Calculated properties

A Ru interstitial in ordered ZnSe$_{0.25}$S$_{0.75}$ [P$\bar{4}$3m, No. 215] (ordered alloy, under the most favorable growth conditions for the defect, Δμ_Ru = 0 eV relative to the elemental phase) was studied in r2SCAN with HSE06 band edges (remark: a lower state may be missing; an unsure finite-size correction; not checked against measurements), where its defect formation energy at the valence band maximum (q = +3) equals 1.11 eV.
Rh on Ga's site in Ga7AlAs8 [F-43m] (an ordered alloy, on the 4a site with 4 As neighbours at a mean 2.46 Å, in the growth that favours it most, with chemical potentials relative to the elements of -1.3 eV for Rh and -0.68 eV for Ga) was studied in r2SCAN with HSE06 band edges (remark: the defect may not keep this charge in a larger cell; not checked against measurements), where its defect formation energy at the valence band maximum (q = -3) equals 7.02 eV.
Within HSE06, K on Al's site in GaAl7N8 [Cm] (an ordered alloy, on the 2a site with 4 N neighbours at a mean 1.90 Å, with the pure elements as reservoirs) (remark: not checked against measurements) is found to have a defect formation energy at the valence band maximum (q = +2) of 8.34 eV and a defect formation energy at the valence band maximum (q = +1) of 8.83 eV.
Within r2SCAN+rVV10 with HSE06 band edges, interstitial Co in zinc-blende GaSb [F-43m] (in the growth that favours it most, with chemical potentials relative to the elements of -0.16 eV for Co) (remark: an unsure finite-size correction; a lower state may be missing; not checked against measurements) is found to have a defect formation energy at the valence band maximum (q = +1) of 1.59 eV, a defect formation energy at the valence band maximum (q = 0) of 2.41 eV, a defect formation energy at the valence band maximum (q = -1) of 3.69 eV, a defect formation energy at the valence band maximum (q = -2) of 5.04 eV and a formation energy (E$_{F}$ = E$_{g}$/2) of 2.03 eV.
Li on the Bi site in α-Bi$_{2}$Se$_{3}$ (under the most favourable growth conditions for the dopant, Δμ_Li = -2.21 eV and Δμ_Bi = -1.09 eV relative to the elemental phases) was studied in r2SCAN+rVV10 with HSE06 band edges (remark: not checked against measurements), where its defect formation energy at the valence band maximum (q = -2) equals 1.20 eV and its formation energy (E$_{F}$ = E$_{g}$/2) equals 0.39 eV.
Au on the In site in ordered In$_{0.75}$Al$_{0.25}$As [P$\bar{4}$3m, No. 215] (chemically ordered alloy, growth conditions giving the lowest formation energy, Δμ(Au) = 0 eV, Δμ(In) = -0.69 eV with respect to elemental Au and In) was studied in r2SCAN+rVV10 with HSE06 band edges (remark: the defect may not keep this charge in a larger cell; not checked against measurements), where its defect formation energy at the valence band maximum (q = +2) equals 2.25 eV.
Rh on the Si site in Si$_{2}$CN$_{4}$ [Aea2, No. 41] (Δμ$_{i}$ = 0 for all elements, relative to the elemental phases) was studied in HSE06 (remark: a hybrid suits this metal reservoir poorly; not checked against measurements), where its defect formation energy at the valence band maximum (q = -4) equals 23.11 eV.
Within r2SCAN with HSE06 band edges, Se on the S site in sphalerite (ZnS) (under the most favourable growth conditions for the dopant, Δμ_Se = -1.7 eV and Δμ_S = -1.97 eV relative to the elemental phases) (remark: not checked against measurements) is found to have a defect formation energy at the valence band maximum (q = +2) of 0.95 eV, a defect formation energy at the valence band maximum (q = 0) of 0.07 eV and a formation energy (E$_{F}$ = E$_{g}$/2) of 0.07 eV.
Within r2SCAN with HSE06 band edges, H on the P site in ordered In$_{0.5}$Al$_{0.5}$P [P$\bar{4}$m2, No. 115] (under the most favourable growth conditions for the dopant, Δμ_H = -0.71 eV and Δμ_P = -0.76 eV relative to the elemental phases) (remark: an unsure finite-size correction; not checked against measurements) is found to have a defect formation energy at the valence band maximum (q = -3) of 9.47 eV.
Pt on the Al site in ordered Ga$_{0.75}$Al$_{0.25}$P [P$\bar{4}$3m, No. 215] (ordered structure, atoms exchanged with the bulk elements) was studied in HSE06 (remark: a hybrid suits this metal reservoir poorly; not checked against measurements), where its defect formation energy at the valence band maximum (q = +1) equals 1.66 eV, its defect formation energy at the valence band maximum (q = -2) equals 5.00 eV and its defect formation energy at the valence band maximum (q = -3) equals 7.21 eV.
Within r2SCAN with HSE06 band edges, Re on the Hf site in ordered Hf$_{0.5}$Zr$_{0.5}$O$_{2}$ [P2$_{1}$, No. 4] (chemically ordered alloy, growth conditions giving the lowest formation energy, Δμ(Re) = 0 eV, Δμ(Hf) = -6.48 eV with respect to elemental Re and Hf) (remark: an unsure finite-size correction; not checked against measurements) is found to have a defect formation energy at the valence band maximum (q = -5) of 24.73 eV.
Within r2SCAN with HSE06 band edges + a hydrogenic model with r2SCAN's band mass, B on the O site in ordered Mg$_{0.5}$Zn$_{0.5}$O [Pmc2$_{1}$, No. 26] (chemically ordered alloy, host site 2a with 2 Mg/2 Zn coordination, d$_{avg}$ = 1.98 Å, in the growth limit that most favors the defect, μ_B = -2.01 eV and μ_O = -3.28 eV vs. the elements) (remark: the host itself is unstable; the chemical potentials are unsure; not checked against measurements) is found to have a defect formation energy at the valence band maximum (q = 0) of 6.63 eV.